In3Te2S, 2D form by GGA-PBE (remark: doubtful: it includes the strain energy of another functional's geometry) -> enthalpy of mixing from the two-dimensional end members InTe and InS of the same structure type 6.077 meV atom⁻¹
ordered InTe0.5S0.5, 2D form by PET-OMAD-S (machine-learned potential) (remark: doubtful: the cell and its end members may not have kept one structure) -> enthalpy of mixing from the two-dimensional end members InTe and InS of the same structure type 8.894 meV atom⁻¹
In6TeS5, 2D form by HSEsol (remark: doubtful: it includes the strain energy of another functional's geometry) -> enthalpy of mixing from the two-dimensional end members InTe and InS of the same structure type 8.772 meV atom⁻¹